DFT results

CaSbO₃ in P2₁, monoclinic, without spin polarization | r2SCAN meta-GGA | density 5.22 g/cm³ | cohesive energy 4.85 eV/atom
ScAl(BO₃)₂ in R3̄, rhombohedral | r2SCAN meta-GGA | density 3.53 g/cm³ | energy above competing phases 2 meV/atom | cohesive energy 6.82 eV/atom
RhPdB in Pmmn, orthorhombic | r2SCAN+rVV10 | density 9.95 g/cm³ | cohesive energy 5.82 eV/atom | states at Fermi level 0.307 per eV per atom
cubic molybdenum monocarbide in Fm3̄m, cubic, without spin polarization | r2SCAN meta-GGA | density 8.65 g/cm³ | cohesive energy 6.46 eV/atom | states at Fermi level 0.583 per eV per atom [measured: MoC (fcc, Fm-3m): density 9.15 g/cm³]
Ba₃Ag₄Au₄ in Immm, orthorhombic | r2SCAN meta-GGA | density 9.51 g/cm³ | energy above competing phases 42 meV/atom | cohesive energy 3.33 eV/atom | states at Fermi level 0.41 per eV per atom
Ni₃Zn in Pm3̄m, cubic | r2SCAN meta-GGA | density 9.10 g/cm³ | energy above competing phases 23 meV/atom | cohesive energy 3.94 eV/atom | states at Fermi level 0.62 per eV per atom
LaAl2Si2 in P-3m1 | r2SCAN meta-GGA | density 3.80 g/cm³ | energy above competing phases -6 meV/atom | cohesive energy 4.55 eV/atom | states at Fermi level 0.36 per eV per atom
TlV₂Te₄ in C2/m, monoclinic | r2SCAN+rVV10 | density 6.66 g/cm³ | energy above competing phases 39 meV/atom | cohesive energy 3.63 eV/atom | states at Fermi level 0.41 per eV per atom
BaSr₂₃Ni₂₄O₇₂ in Cm, monoclinic | r2SCAN+U | density 5.39 g/cm³ | energy above competing phases 2 meV/atom
Ta₂Te₃ in C2/m, monoclinic | rev-vdW-DF2 | density 9.43 g/cm³ | energy above competing phases -9 meV/atom | states at Fermi level 0.48 per eV per atom
BaCa(O2)2 in P-1 | r2SCAN meta-GGA | density 4.44 g/cm³ | energy above competing phases 63 meV/atom | cohesive energy 4.62 eV/atom
Zr₂MnFe₃ in P6₃/mmc, hexagonal | r2SCAN meta-GGA | density 7.35 g/cm³ | energy above competing phases 23 meV/atom | cohesive energy 4.94 eV/atom | states at Fermi level 0.38 per eV per atom
Pd₄Au₃Bi in I4/mmm, tetragonal | r2SCAN meta-GGA | density 14.82 g/cm³ | energy above competing phases 15 meV/atom | cohesive energy 3.78 eV/atom | states at Fermi level 0.38 per eV per atom
YCoOs in Imma, orthorhombic | r2SCAN meta-GGA | density 11.08 g/cm³ | energy above competing phases -23 meV/atom | cohesive energy 5.91 eV/atom | states at Fermi level 0.46 per eV per atom
Zn2InGaO5 in P63/mmc | r2SCAN meta-GGA | density 6.20 g/cm³ | energy above competing phases 16 meV/atom | cohesive energy 4.28 eV/atom
Ta3Ga2 in P4132 | r2SCAN meta-GGA | density 13.77 g/cm³ | energy above competing phases 143 meV/atom | cohesive energy 6.13 eV/atom | states at Fermi level 0.52 per eV per atom
Ba4Cu in C2/m | r2SCAN+rVV10 | density 3.80 g/cm³ | energy above competing phases 22 meV/atom | cohesive energy 2.59 eV/atom | states at Fermi level 0.97 per eV per atom
Sr₃Zr₂O₇ in I4/mmm, tetragonal | r2SCAN meta-GGA | density 5.16 g/cm³ | energy above competing phases 37 meV/atom | cohesive energy 6.51 eV/atom
β-thulium disilicate | r2SCAN meta-GGA | density 6.08 g/cm³ | energy above competing phases -26 meV/atom [measured: density 5.91 g/cm³ (type C (monoclinic), powder, X-ray density)]
RuGa₁₅Bi₈P₈ in P1, triclinic | r2SCANh | density 6.38 g/cm³ | energy above competing phases 163 meV/atom
zirconium dialuminide in Fd3̄m, cubic | r2SCAN meta-GGA | density 4.57 g/cm³ | energy above competing phases -53 meV/atom | cohesive energy 4.90 eV/atom | states at Fermi level 0.21 per eV per atom [measured: ZrAl2 (C14, MgZn2 type Laves phase, P63/mmc): density 4.56 g/cm³ (calculated from X-ray cell)]
La₂₈FePd₁₁ in Cm, monoclinic | r2SCAN meta-GGA | density 6.91 g/cm³ | energy above competing phases 15 meV/atom | cohesive energy 4.47 eV/atom | states at Fermi level 1.00 per eV per atom
YIrO₄ in P2₁/c, monoclinic | r2SCAN meta-GGA | density 8.28 g/cm³ | energy above competing phases 117 meV/atom | cohesive energy 5.77 eV/atom
La₂FeSn₄ in Amm2, orthorhombic | r2SCAN meta-GGA | density 7.08 g/cm³ | energy above competing phases 47 meV/atom | cohesive energy 4.23 eV/atom | states at Fermi level 0.44 per eV per atom
CaGaSn in P6₃/mmc, hexagonal | r2SCAN meta-GGA | density 4.95 g/cm³ | energy above competing phases -21 meV/atom | cohesive energy 3.32 eV/atom | states at Fermi level 0.10 per eV per atom
La11V4O26 in P1 | r2SCAN+U | density 5.43 g/cm³ | energy above competing phases -11 meV/atom
Fe(SeO₃)F in P2₁/c, monoclinic | r2SCAN+U | density 4.32 g/cm³ | energy above competing phases -19 meV/atom
Ba₈SrAu₄RuO₁₆ in Cm, monoclinic | r2SCAN meta-GGA | density 7.39 g/cm³ | energy above competing phases 173 meV/atom | cohesive energy 4.67 eV/atom
barium manganate(V) in R3̄m, rhombohedral | r2SCAN meta-GGA | density 5.34 g/cm³ | energy above competing phases -62 meV/atom | cohesive energy 5.28 eV/atom [measured: density 5.25 g/cm³]
ScTa2C3 in Immm | r2SCAN meta-GGA | density 10.77 g/cm³ | energy above competing phases -10 meV/atom | cohesive energy 7.96 eV/atom | states at Fermi level 0.23 per eV per atom
ordered AgAlTe₀.₅Se₁.₅ in C2, monoclinic | r2SCAN meta-GGA | density 5.06 g/cm³ | energy above competing phases 13 meV/atom | cohesive energy 3.50 eV/atom
TaNb₄W₄ in I4/mmm, tetragonal | r2SCAN meta-GGA | density 14.04 g/cm³ | energy above competing phases 21 meV/atom | cohesive energy 7.33 eV/atom | states at Fermi level 0.77 per eV per atom